According to harmonic transition-state theory on r2SCAN+rVV10//rev-vdW-DF2, the reaction Si(CH3)3(OC(CF3)(CHC(CF3)(O)))* → hfac* + Si(CH3)3* on Ru(0001) (hfac: hexafluoroacetylacetonate) (remark: the same calculation in rev-vdW-DF2 missed its lab check on barriers) has a log10 of the forward rate constant in s⁻¹ at 200 °C of 2.1, a log10 of the forward rate constant in s⁻¹ at 300 °C of 3.8, a log10 of the forward rate constant in s⁻¹ at 400 °C of 5.0, a base-10 logarithm of the per-site reverse rate constant in s⁻¹ at 300 °C and unit coverages of 3.0 and a reactive sticking coefficient at 300 °C (log10) of 0.0.
At the harmonic transition-state theory on RPBE//rev-vdW-DF2 level, the reaction Si2H6* + F* → SiH3SiH2* + HF* on Mo(110) precovered with 10.7 F per nm² (supercell area of 1.12 nm²) (remark: the layer rearranges into a higher form than its reference, and a lower one may exist; an adsorbed state may be short-lived; it may split as it lands; the layer has a lower arrangement that the search missed; a lower minimum lies just before the saddle) shows a log10(k_f/s⁻¹) at 200 °C, per site at unit coverages of 1.7, a log10(k_f/s⁻¹) at 300 °C, per site at unit coverages of 3.5 and a log10(k_f/s⁻¹) at 400 °C, per site at unit coverages of 4.8.